| Formula | Case | Theory | Remark | Result |
|---|---|---|---|---|
| a free-standing (011) film of 6 cation layers cut from polar orthorhombic (Pca21) ZrO2 | polar axis c, 1×2 cell, with 1 × (O²⁻ added on the positive face and O²⁻ taken off on the negative face) per 76 Å² cell | PBEsol on r2SCAN+rVV10 geometries | not checked against measurements | surface energy (mean of both faces) 1.45 J/m²; energy relative to the bulk monoclinic (P21/c) phase 622.0 meV per cation; energy of the crystal that it was cut from relative to the bulk monoclinic (P21/c) phase 52.3 meV per cation; vacuum level at the polarization's positive face minus that at its negative face 0.28 eV |
| a free-standing (001) film of 5 cation layers cut from non-polar orthorhombic (Pbcn) HfO2 | indexed on a 4.9 × 5.7 × 5.2 Å cell, bare | HSE06 on r2SCAN+rVV10 geometries | not checked against measurements | surface energy (mean of both faces) 1.66 J/m²; energy relative to the bulk monoclinic (P21/c) phase 643.3 meV per cation; energy of the crystal that it was cut from relative to the bulk monoclinic (P21/c) phase 65.5 meV per cation; magnitude of the difference between its faces' vacuum levels 0.00 eV |
| unsupported 4-cation-layer Hf0.5Zr0.5O2 (001) slab cleaved from the tetragonal P42/nmc phase | indexed on a 3.6 × 3.6 × 5.2 Å cell, Hf and Zr in alternate planes, with 2 H2O taken up on each face per 26 Å² cell | PBEsol on r2SCAN+rVV10 geometries | the same calculation in r2SCAN+rVV10 missed its lab check; it may have no barrier to the lower form; only metastable | surface energy (mean of both faces, relative to the crystal and free H2O at 0 K) -0.13 J/m²; energy change from the bare film (per H2O taken up, negative if favorable) -1.208 eV |